SrPtPoO₆ (P312) by SCAN => calculated widest gap in the density of states around EF 1.216 eV, calculated gap between the highest occupied and lowest unoccupied levels 1.216 eV